Computed values

At the transition-state theory on r2SCAN+rVV10 level, the reaction SiMe2(nBu)(NMe2) → SiMe2(nBu)* + NMe2* (SiMe2(nBu)(NMe2) = butyl(dimethylamino)dimethylsilane) on bare (110) face of tungsten (A = 1.13 nm², P = 10 Pa) (remark: this method missed its lab check on sticking probabilities; a lower path may exist; crowded by its periodic images; the product can fall back, so it assumes a further step that takes 1 s; with estimated vibrations) shows a log10 of the net rate per site in s⁻¹, ignoring competing reactions (150 °C) of 4.3, a log10 of the net rate per site in s⁻¹, ignoring competing reactions (250 °C) of 3.7, a log10 of the net rate per site in s⁻¹, ignoring competing reactions (350 °C) of 0.9 and a log10 of the net rate per site in s⁻¹, ignoring competing reactions (450 °C) of -1.6.
At the LAK on r2SCAN geometries level, an O atom (bonded to 2 In and 2 Zn at 1.99 to 2.20 Å) in InGaZnO4 (amorphous, low density, 4.75 g/cm³) (defect-free, melt-quenched sample 5) (remark: such values missed their lab check; a learned potential made the glass) shows a quadrupole coupling C_Q of ¹⁷O of -2.32 MHz.
At the ωB97M-V//ωB97X-D3(BJ) level, gaseous Si(nPr)(OMe)2 (name: dimethoxo(propyl)silicon) shows a Si 3p share of the orbital emptied by vertical ionization of 43 %, a O 2p share of the orbital emptied by vertical ionization of 18 %, a Si 3s share of the orbital emptied by vertical ionization of 18 %, a C 2p share of the orbital emptied by vertical ionization of 11 %, a share of the orbital emptied by vertical ionization that lies outside the free atoms' occupied shells of 5 % and a root-mean-square radius of the orbital emptied by vertical ionization of 1.8 Å.
At the HSE06 on r2SCAN geometries level, an In atom (with a share of the trapped electrons; neighbours O at 2.17, 2.19, 2.22 and 2.28 Å; nearest metal In at 2.80 Å; 1.95 Å from the defect) at an O vacancy (charge 0; the missing O was bonded to 3 In; nearest metals In at 1.7 Å, In at 2.0 Å, In at 2.6 Å, Zn at 3.3 Å and In at 3.6 Å) in amorphous In-Ga-Zn oxide (In:Ga:Zn = 3:1:1) (remark: such values missed their lab check, which had only other elements; a learned potential made the glass; the sign means little, as η is near 1) shows a quadrupole coupling C_Q of ¹¹⁵In of -135 MHz and a field-gradient asymmetry η of 0.94.
According to DFT (r2SCAN), Al2O3/GaN(0001) interface with a nearby nitrogen vacancy (Ga-face GaN(0001)/Al2O3, interface no. 1, 1.5 Å on the GaN side) (remark: one site in one model; shallow levels aren't counted; the defect moves or rebonds away from this site; includes a wider rearrangement of the stack) has a stable charge with the Fermi level at the VBM of GaN of 3 e and a stable charge with the Fermi level at the CBM of GaN of 1 e.
According to harmonic transition-state theory on optB88-vdW//rev-vdW-DF2, CH3NC(CH3)O(ads) → CH3NC(CH2)O(ads) + H(ads) on the Ru(10-11) surface (remark: the same calculation in rev-vdW-DF2 missed its lab check on barriers) has a log10 of the forward rate constant in s⁻¹ (200 °C) of 7.5, a log10 of the forward rate constant in s⁻¹ (300 °C) of 8.4, a log10 of the forward rate constant in s⁻¹ (400 °C) of 9.1 and a log10 of the backward rate constant in s⁻¹ (300 °C, per site at unit coverages) of 6.0.
According to HSE06 on r2SCAN geometries, an O atom (bonded to 3 In; 1.68 Å from the defect) at interstitial H (charge -1; as a hydroxyl; nearest metals In at 2.6 Å, In at 2.6 Å, In at 2.8 Å, In at 2.9 Å and In at 3.0 Å) in amorphous In2O3 (remark: such values missed their lab check; a learned potential made the glass; it may ionize in a larger cell; metals trap two of the electrons, and in HSE06 such forms are almost never as stable as charge +1; includes a lasting rearrangement of the glass) has a quadrupole coupling C_Q of ¹⁷O of 5.19 MHz.
According to r2SCAN+rVV10, the etch step *Cu + *Br → CuBr(g) (the Cu is an adatom, and takes Br from the terrace) on Cu(100) whose terrace holds 1.0 Br atoms per nm² (simulation cell with a 1.01 nm² cross-section parallel to the surface) has a zero-point correction to the activation barrier of 0.00 eV and a zero-point correction to the reaction energy (to the separated products) of -0.02 eV.
According to ωB97M-V//ωB97X-D3(BJ), electron ionization of gaseous Ni(CO)(PH3) with neutral loss of Ni(CO) to leave PH3⁺ and 2 free electrons (remark: not checked against measurements) has a thermochemical threshold energy at 0 K of 11.27 eV.
According to DFT (r2SCAN), a Si-on-N substitution (Si_{N}) in wurtzite AlN (overall spin moment 3 μB when the defect charge is +2, 2 μB when it is +1) (remark: the spin is unsure) has a mass-weighted displacement ΔQ between the charge states (+2/+1) of 1.55 amu^½ Å and a largest displacement of an atom between the charge states (+2/+1) of 0.16 Å.
According to DFT (r2SCAN), the vacancy-Al pair (V_{O}–Al_{Si}) in alpha-quartz SiO2 (charge +1, C1 symmetry, atom: the defect's Al, with 3 O as neighbours) has an on-site force constant (stiffest axis, with all other atoms held) of 47.2 eV/Å², an on-site force constant (middle axis, with all other atoms held) of 43.4 eV/Å² and an on-site force constant (softest axis, with all other atoms held) of 4.56 eV/Å².
At the r2SCAN-D4/SMD//B3LYP-D4 level, OH⁻-mediated Si–O bond scission in the SiO2 model cluster Si(OH)2F-OSiH3 in water (no further explicit waters, etchant at 1 mol/L, associative path) (remark: this method missed its lab check; with so few waters the separated reactants lie too high, so the etchant seems too reactive) shows a Gibbs energy barrier at 25 °C (largest rise from the reactants or any minimum reached first) of 55.0 kJ/mol and a log10 of the Eyring rate per bond in s⁻¹ (25 °C, 1 mol/L of etchant) of 3.1.
At the PBEsol ΔSCF on r2SCAN+rVV10 geometries level, a surface Al atom (bonded to 3 O, and to F of the adsorbate; 0.4 Å above the adsorbate-free surface's top heavy atom) beside intact adsorbed BF3 on clean (0001)-oriented α-Al2O3 surface (surface coverage 0.73 nm⁻²) (remark: its lab check passed, but had no case like this; partly dissociated, with a bond stretched by over 18%; its calibration, in a metal, may not carry over) shows a core-level Al 2p3/2 binding energy (from the vacuum level of the adsorbate-free surface, calibrated to one measured line) of 79.11 eV.
According to DFT (r2SCAN), orthorhombic TaPd2 intermetallic in Immm (remark: not checked against measurements; the phonons aren't converged) has an electron-phonon coupling constant λ of 0.522, a transport electron-phonon coupling constant λ_tr (along a) of 0.650, a transport electron-phonon coupling constant λ_tr (along b) of 0.445, a transport electron-phonon coupling constant λ_tr (along c) of 0.437 and a logarithmic average phonon energy ω_log of 11.0 meV.
According to hybrid DFT (HSE06), the Mg-F pair (Mg_{Ga}–F_{O}) in beta-Ga2O3 in C2/m (most stable geometry for each charge state) (remark: not checked against measurements) has a transition level above valence band (+1/0) of 0.50 eV, a pressure coefficient of the transition level's height above the valence band (+1/0) of -8 meV/GPa and a pressure coefficient of the transition level's depth below the conduction band (+1/0) of 54 meV/GPa.
At the optB86b-vdW level, a parallel bilayer of WSe2 sliding from AbA BcB to AbA CaC stacking (under a vertical pressure of 2 GPa, sites lettered from the bottom, anions in capitals) (remark: not checked against measurements; sensitive to the choice of valence shells) shows a sliding barrier of 28.79 meV per unit cell, a sliding barrier per area of 3.059 meV/Å² and a peak interlayer shear stress of 810 MPa.
At the DLPNO-CCSD(T)/CBS//B3LYP-D4 plus ωB97M-V/SMD solvation level, the aqueous cleavage of the Si-O bond of Si(CH3)(OH)2-OSiH3 (a cluster model of a low-k organosilicate) by HCl (3 further explicit waters, etchant at 1 mol/L, its parts already together, associative path) (remark: this method missed its lab check) shows a Gibbs energy barrier at 25 °C (largest rise from the reactants or any minimum reached first) of 87.2 kJ/mol and a log10 of the Eyring rate per bond in s⁻¹ (25 °C, 1 mol/L of preassociated etchant) of -2.5.
At the LC-ωPBE-D3(BJ)/SMD//B3LYP-D4 level, the aqueous hydrolysis of the Si-N bond of Si(OH)3-NH2 (Si3N4 cluster model) assisted by ethylenediamine (EDA) (3 additional explicit water molecules, 1 M etchant, associative mechanism) (remark: this method missed its lab check; the change with temperature is unreliable; ωB97M-V's Si-N barriers are far below those from measured etch rates) shows a log10 of the Eyring rate per bond in s⁻¹ (80 °C, 1 mol/L of etchant) of 5.2.
According to optB88-vdW//r2SCAN+rVV10, the reaction [C2H5O]* + MoO2Cl2 → Cl* + [C2H5O]MoO2Cl at a full inhibitor layer of ethanol (bound by EtOH + OH* → C2H5O* + H2O; 4.1 per nm²) on amorphous TiO2 surface bearing 4.1 OH groups per nm² (cell footprint 1.46 nm²) (remark: not checked against measurements; one patch of a glass that a learned potential made) has a reaction energy (from the separated reactants to the separated products) of 0.06 eV.
According to optB88-vdW//r2SCAN+rVV10, the reaction MoOF4 → MoF4* + O* on bare (111) face of platinum (cell footprint 1.07 nm²) (remark: not checked against measurements; its electronic state is in doubt) has a reaction energy (from the separated reactants to the adsorbed products) of 0.26 eV.
At the transition-state theory on ωB97M-V//r2SCAN+rVV10 level, the reaction NH2* + Hacac → acac* + NH3 (Hacac = acetylacetone (enol)) on a-Si3N4 surface bearing 4.3 NH2 groups and 4.3 NH groups per nm² (A = 1.16 nm², P = 10 Pa) (remark: r2SCAN+rVV10 missed its lab check on sticking probabilities; a higher saddle may lie on the way; an upper limit; its edge-sharing tetrahedra may be unusually reactive; one patch of a glass that a learned potential made; the slab has a lower form) shows a log10 of the net rate per site in s⁻¹, ignoring competing reactions (150 °C) of -4.1, a log10 of the net rate per site in s⁻¹, ignoring competing reactions (250 °C) of -3.6, a log10 of the net rate per site in s⁻¹, ignoring competing reactions (350 °C) of -3.3 and a log10 of the net rate per site in s⁻¹, ignoring competing reactions (450 °C) of -3.1.
According to r2SCAN + one-dimensional multiphonon theory with HSE06 coupling, a Li-on-Hf substitution (Li_{Hf}) in monoclinic HfO2 (total magnetic moment 0 μB for q = -1 and 1 μB for q = -2, metastable configuration at q = -2) (remark: one charge is never the lowest (negative U); the carrier changes its orbital on the way; one vibration describes it poorly; the host also self-traps holes; from an extrapolated curve; other routes probably dominate; such values missed their lab check badly, and real capture can be far faster) has a direct multiphonon capture cross-section at 300 K (hole capture at charge -2) of 7.2e-22 cm².
At the r2SCAN+rVV10 level, the reaction Si-H + HF → Si-F + H2 of one molecule with one Si-H bond in hydrogenated amorphous silicon carbide (SiC:H) with 42% H (modelled as Si40C44H60) (at one 1.5 Å bond picked for a low product, with the attacked Si bonded to 1 H and 3 C, and the leaving H to 1 Si, at the transition state) (remark: the glass is a bond-switching model) shows an imaginary wavenumber with the rest of the glass held still of 704 cm-1, a distance from the attacked Si to the leaving H of 1.80 Å, a distance from the attacked Si to the molecule's F of 2.16 Å, a distance from the molecule's F to the transferred H of 1.29 Å and a distance from the leaving H to the transferred H of 0.89 Å.
At the transition-state theory on rev-vdW-DF2//r2SCAN+rVV10 level, the reaction Mo(NtBu)2(NMe2)2 → Mo(NtBu)2(NMe2)* + NMe2* (Mo(NtBu)2(NMe2)2 = bis(tert-butylimido)bis(dimethylamido)molybdenum) at a full inhibitor layer of (dimethylamino)trimethylsilane (bound by SiMe3(NMe2) → SiC5H14N* + ½ H2; 2.0 per nm²) on bare (110) face of molybdenum (A = 1.54 nm², P = 10 Pa) (remark: not checked against measurements; a product has no bond to the surface, and might desorb; the inhibitors move aside, over an unknown barrier; the product can fall back, so it assumes a further step that takes 1 s; with estimated vibrations) shows a log10 of the net rate per site in s⁻¹, ignoring competing reactions (150 °C) of -21.6, a log10 of the net rate per site in s⁻¹, ignoring competing reactions (250 °C) of -21.0 and a log10 of the net rate per site in s⁻¹, ignoring competing reactions (350 °C) of -20.7.